First-principles data

Ba3AlBi3 (Cmce, no. 64)
functional: r2SCAN+rVV10 shifted to the HSE06 gap
RI (long-wavelength limit): 3.33
electronic dielectric constant: 11.1
refractive index n (λ = 589 nm): 3.76
long-wavelength refractive-index anisotropy: 0.166
optical birefringence at 589 nm: 0.222
threshold energy for direct absorption of 1 per micrometer: 1.04 eV

Zr2ON2 (Pnma)
functional: r2SCAN shifted to the HSE06 gap
RI (long-wavelength limit): 3.05
electronic dielectric constant: 9.31
refractive index n (λ = 589 nm): 3.77
long-wavelength refractive-index anisotropy: 0.129
optical birefringence at 589 nm: 0.590
threshold energy for direct absorption of 1 per micrometer: 1.28 eV

Co2(TeO3)F2 (Pnma)
functional: r2SCAN+U shifted to the HSE06 gap
RI (long-wavelength limit): 1.90
electronic dielectric constant: 3.61
refractive index n (λ = 589 nm): 1.94
long-wavelength refractive-index anisotropy: 0.094
optical birefringence at 589 nm: 0.105
Abbe coefficient: 30

Y2Tc2O7 (Fd-3m)
functional: r2SCAN shifted to the HSE06 gap
RI (long-wavelength limit): 2.27
electronic dielectric constant: 5.16
refractive index n (λ = 589 nm): 2.37
Abbe coefficient: 14
threshold energy for direct absorption of 1 per micrometer: 3.06 eV
computed excess of the optical onset over the energy gap: 0.17 eV

Li2(O2)Br2 (C2/m, no. 12)
functional: r2SCAN+rVV10 shifted to the HSE06 gap
RI (long-wavelength limit): 1.67
electronic dielectric constant: 2.80
refractive index n (λ = 589 nm): 1.70
long-wavelength refractive-index anisotropy: 0.099
optical birefringence at 589 nm: 0.102
Abbe coefficient: 27

Cs2TaI5Cl (I4mm, no. 107)
functional: r2SCAN+rVV10 shifted to the HSE06 gap
RI (long-wavelength limit): 2.08
electronic dielectric constant: 4.33
refractive index n (λ = 589 nm): 2.25
long-wavelength refractive-index anisotropy: 0.014
optical birefringence at 589 nm: 0.046
threshold energy for direct absorption of 1 per micrometer: 2.46 eV

Sc2OBr2 (C2/m, no. 12)
functional: r2SCAN+rVV10 shifted to the HSE06 gap
RI (long-wavelength limit): 2.75
electronic dielectric constant: 7.54
refractive index n (λ = 589 nm): 2.56
long-wavelength refractive-index anisotropy: 0.376
optical birefringence at 589 nm: 1.196
threshold energy for direct absorption of 1 per micrometer: 0.77 eV

stannite-type Cu2FeGeSe4
functional: r2SCAN shifted to the HSE06 gap
RI (long-wavelength limit): 3.23
electronic dielectric constant: 10.4
refractive index n (λ = 589 nm): 3.68
long-wavelength refractive-index anisotropy: 0.064
optical birefringence at 589 nm: 0.511
threshold energy for direct absorption of 1 per micrometer: 1.44 eV

TlSr2Al2F11 (I4/mmm, no. 139)
functional: r2SCAN shifted to the HSE06 gap+SOC
RI (long-wavelength limit): 1.51
electronic dielectric constant: 2.27
refractive index n (λ = 589 nm): 1.52
long-wavelength refractive-index anisotropy: 0.002
optical birefringence at 589 nm: 0.003
Abbe coefficient: 62

SrCd2F6 (P-31m, no. 162)
functional: r2SCAN shifted to the HSE06 gap
RI (long-wavelength limit): 1.47
electronic dielectric constant: 2.17
refractive index n (λ = 589 nm): 1.48
long-wavelength refractive-index anisotropy: 0.022
optical birefringence at 589 nm: 0.023
Abbe coefficient: 76

Ca3Bi2 (R-3c, no. 167)
functional: r2SCAN+rVV10 shifted to the HSE06 gap
RI (long-wavelength limit): 2.96
electronic dielectric constant: 8.77
refractive index n (λ = 589 nm): 4.31
long-wavelength refractive-index anisotropy: 0.071
optical birefringence at 589 nm: 0.503
threshold energy for direct absorption of 1 per micrometer: 1.40 eV

C12H13N3O6 (P2_1, no. 4)
functional: r2SCAN+rVV10 shifted to the HSE06 gap
RI (long-wavelength limit): 1.78
electronic dielectric constant: 3.17
refractive index n (λ = 589 nm): 1.86
long-wavelength refractive-index anisotropy: 0.215
optical birefringence at 589 nm: 0.305
Abbe coefficient: 10

Rb2ZnH4 (Pnma, no. 62)
functional: r2SCAN shifted to the HSE06 gap
RI (long-wavelength limit): 1.70
electronic dielectric constant: 2.89
refractive index n (λ = 589 nm): 1.74
long-wavelength refractive-index anisotropy: 0.002
optical birefringence at 589 nm: 0.003
Abbe coefficient: 25

Tl2BaMoCl8 (P2/m, no. 10)
functional: r2SCAN+U+rVV10 shifted to the HSE06 gap
RI (long-wavelength limit): 2.17
electronic dielectric constant: 4.69
refractive index n (λ = 589 nm): 1.66
long-wavelength refractive-index anisotropy: 0.388
optical birefringence at 589 nm: 0.918
threshold energy for direct absorption of 1 per micrometer: 1.32 eV

GeSi2S6 (C2/c, no. 15)
functional: r2SCAN shifted to the HSE06 gap
RI (long-wavelength limit): 2.31
electronic dielectric constant: 5.32
refractive index n (λ = 589 nm): 2.42
long-wavelength refractive-index anisotropy: 0.092
optical birefringence at 589 nm: 0.110
Abbe coefficient: 16

Ca2WMoO6 (P2_1/c, no. 14)
functional: r2SCAN+U shifted to the HSE06 gap
RI (long-wavelength limit): 2.35
electronic dielectric constant: 5.55
refractive index n (λ = 589 nm): 2.52
long-wavelength refractive-index anisotropy: 0.090
optical birefringence at 589 nm: 0.579
threshold energy for direct absorption of 1 per micrometer: 1.59 eV

LiPuO2 (P2_1/c, no. 14)
functional: r2SCAN shifted to the HSE06 gap
RI (long-wavelength limit): 2.11
electronic dielectric constant: 4.47
refractive index n (λ = 589 nm): 2.30
long-wavelength refractive-index anisotropy: 0.091
optical birefringence at 589 nm: 0.131
threshold energy for direct absorption of 1 per micrometer: 2.49 eV

W2MoSe6 (P-6m2, no. 187)
functional: r2SCAN shifted to the HSE06 gap+SOC
RI (long-wavelength limit): 3.44
electronic dielectric constant: 11.8
refractive index n (λ = 589 nm): 4.14
long-wavelength refractive-index anisotropy: 0.731
optical birefringence at 589 nm: 1.330
threshold energy for direct absorption of 1 per micrometer: 1.70 eV

Ca2HgBr6 (C2/m, no. 12)
functional: r2SCAN+rVV10 shifted to the HSE06 gap
RI (long-wavelength limit): 1.93
electronic dielectric constant: 3.71
refractive index n (λ = 589 nm): 1.99
long-wavelength refractive-index anisotropy: 0.037
optical birefringence at 589 nm: 0.037
Abbe coefficient: 18

BaAgCmTe3 (Cmcm, no. 63)
functional: r2SCAN+rVV10 shifted to the HSE06 gap
RI (long-wavelength limit): 2.85
electronic dielectric constant: 8.14
refractive index n (λ = 589 nm): 3.32
long-wavelength refractive-index anisotropy: 0.072
optical birefringence at 589 nm: 0.077
threshold energy for direct absorption of 1 per micrometer: 2.06 eV

HfTeS4 (P2/m)
functional: r2SCAN+rVV10 shifted to the HSE06 gap
RI (long-wavelength limit): 3.36
electronic dielectric constant: 11.3
refractive index n (λ = 589 nm): 4.43
long-wavelength refractive-index anisotropy: 0.911
optical birefringence at 589 nm: 2.108
threshold energy for direct absorption of 1 per micrometer: 1.70 eV

CsNI (C2/m, no. 12)
functional: r2SCAN+rVV10 shifted to the HSE06 gap
RI (long-wavelength limit): 1.60
electronic dielectric constant: 2.55
refractive index n (λ = 589 nm): 1.62
long-wavelength refractive-index anisotropy: 0.058
optical birefringence at 589 nm: 0.060
Abbe coefficient: 32

Se2S (P1, no. 1)
functional: r2SCAN+rVV10 shifted to the HSE06 gap
RI (long-wavelength limit): 2.50
electronic dielectric constant: 6.26
refractive index n (λ = 589 nm): 2.91
long-wavelength refractive-index anisotropy: 0.604
optical birefringence at 589 nm: 0.991
threshold energy for direct absorption of 1 per micrometer: 2.16 eV

ernstburkeite (C2H30MgO18S2)
functional: r2SCAN+rVV10 shifted to the HSE06 gap
RI (long-wavelength limit): 1.44
electronic dielectric constant: 2.08
refractive index n (λ = 589 nm): 1.45
long-wavelength refractive-index anisotropy: 0.003
optical birefringence at 589 nm: 0.003
Abbe coefficient: 81